DFT results

compound & space group & case & method & remark & energy of formation [eV per atom] \\
\hline
ZrSnSi2O8 & Pm & - & GGA-PBEsol & - & -2.57 \\
ZnSnO$_2$ & P2$_1$/m & - & vdW-DF-cx & - & -1.33 \\
Co$_3$PtGeSi$_3$ & Pm & - & GGA-PBE & doubtful: it includes the strain energy of another functional's geometry & -0.47 \\
InCrF$_4$ & P-43m & - & DFT-LDA & - & -2.05 \\
ScSb$_3$Se$_3$Te$_3$ & R3m & - & PBE+D3(BJ) & - & -0.53 \\
Mn3Fe3Ge2 & R-3m & - & GGA-PBE & doubtful & -0.10 \\
CuPt-ordered InAs$_{0.5}$Sb$_{0.5}$ & R3m & - & DFT-LDA & doubtful: it includes the strain energy of another functional's geometry & -0.09 \\
GeZr$_2$O$_6$ & C222 & - & vdW-DF-C09 & - & -2.73 \\
PbSnSeTe & R3m & - & WC & - & -0.46 \\
Ba$_2$CaHf$_3$O$_9$ & Amm2 & - & LAK & doubtful: it includes the strain energy of another functional's geometry & -3.69 \\
Li2AuSb & F-43m & - & MACE-MPA-0 (machine-learned potential) & - & -0.53 \\
CrAu4 & I4/m & spins ferromagnetic & GGA-PBEsol & doubtful: it includes the strain energy of another functional's geometry & 0.07 \\